{"compound": "4H-SiC", "system": "substitutional rhodium on the carbon site (Rh_C), polytype 4H, cubic (k) C lattice site, charge state q = +1", "method": "r2SCAN", "on-site spring constant k_min of rhodium in the most compliant direction [eV/Å²]": 20.4, "intermediate principal on-site spring constant k_mid of rhodium [eV/Å²]": 20.4, "maximum principal value of the onsite force-constant tensor Φ_ii of the rhodium atom [eV/Å²]": 25.7}